* defect complex of an oxygen vacancy and an added hydrogen atom near the a-HfO₂/a-Al₂O₃ heterointerface, depth in a-HfO₂ = 0.9 Å, relative to interface 1: TASK (remark: one site in one model; a metastable level in HSE06; the glass itself may hold the carrier; includes a wider rearrangement of the stack; the same calculation in HSE06 missed its lab check) +1/0 CTL referenced to the VBM of amorphous HfO₂ 4.48 eV
* Si on Hf's site near the interface of amorphous HfO2 on amorphous SiO2, 0.3 Å into the amorphous HfO2 from interface 2, at a site bonded to 7 O: hybrid DFT (HSE06) (remark: one site in one model; involves a charge at which the stack's own anions bond to each other; not converged with the cell's size; this method missed its lab check) +2/0 CTL referenced to the VBM of amorphous HfO₂ 1.05 eV, trap depth below the conduction band of amorphous HfO₂, +2/0 transition 4.51 eV, +2/0 CTL referenced to the VBM of amorphous SiO₂ 1.52 eV, trap depth below the conduction band of amorphous SiO₂, +2/0 transition 5.96 eV